We ran r²SCAN+rVV10 on Ag1 K1 O6 V2 [C2/c] and found that its formation energy is -2.2 eV per atom.
When Cl9 Cu5 Li12 [Amm2] is calculated with rev-vdW-DF2, the formation energy is -1.4 eV per atom.
We ran DFT-r2SCAN on LiTi3O4 [Pm-3m] and found that its formation energy is -2.7 eV per atom.
When Co1 Cu1 Li2 O4 [Imma] (without spin polarization) is calculated with r²SCAN+U, the formation energy is -1.4 eV per atom.
When S3 Tl1 V1 [Cmc2<sub>1</sub>] is calculated with r²SCAN+rVV10, the formation energy is -0.7 eV per atom.
When Cd1 Ge1 Hg1 Te4 [I-4] is calculated with r²SCAN+rVV10, the formation energy is -0.2 eV per atom.
When Na2 O7 Sb4 [C2/c] is calculated with DFT-r2SCAN, the formation energy is -1.6 eV per atom.
When As7 Na3 [R3m] is calculated with r²SCAN+rVV10, the formation energy is -0.3 eV per atom.